When Mn3NiAl4 (P4/mmm) is calculated with r²SCAN, the ε_1 at 633 nm is -1.8 and the optical dielectric constant (imaginary part, 633 nm) is 17.